DFT results

The (100) surface of CeTeCl in P4/nmm (6.6 Å film) was studied in PBEsol (remark: doubtful), where its density of states within about 0.2 eV of the Fermi energy equals 2.734 states/eV per atom.